An iron-for-nickel substitution (site 2 of 4) in trigonal Co5PdNi4 (P3m1, No. 156) (with 8.33% iron) was studied in DFT-PBEsol, where its lattice constant a equals 2.502 angstrom, its c lattice constant equals 20.13 angstrom, its ⟨d⟩ from the doped site to its 12 NNs equals 2.480 angstrom and its change in cell volume per atom equals 0.139 %.
Within DFT-PBE, a thin film exposing the (111) face of Ni3Fe (ca. 8 Å thick, outermost nickel exchanged for platinum) is found to have a mean density of states in a window of roughly ±0.2 eV centred on EF of 0.764 states/eV per atom, a spin polarisation near the Fermi level of -56.92 % and a max. atomic spin moment ms of 2.914 μ_B.
Within DFT-PBEsol, the monoclinic Li2MnO2F (010) surface (Cc, No. 9) (4.4-Å-thick slab) is found to have an ionization energy of 4.09 eV.
Neutral selenium on the tin site in trigonal HfSnS3Se (P3m1, No. 156) (24-atom host supercell, chemical potentials taken from the elemental phases) was studied in DFT-PBEsol (remark: doubtful: it includes the strain energy of another functional's geometry), where its E_form equals 2.18 eV.
Within DFT-PBE, Bi2P2Te3 (C2/m) is found to have a mean density of states in a window of roughly ±0.4 eV centred on EF of 0.326 states/eV per atom.
Within DFT-PBEsol, the trigonal SnGe2SeTe2 (11-20) surface (P3m1, No. 156) (6.3-Å-thick slab) is found to have a theoretical energy gap of 0.33 eV.
Within PBE0@PBE, a thin film exposing the (11-20) face of ordered In0.5Ga0.5N (thickness ≈ 8 Å, indices referred to the ordered cell, As substituted for the outermost In) is found to have an E_vac − E_CBM of 3.31 eV.
Within rev-vdW-DF2, a freestanding sheet of orthorhombic InBr (indium monobromide) (Cmcm, No. 63) (1L nanosheet) is found to have a mh* (harmonic average over directions) of 0.617 mₑ.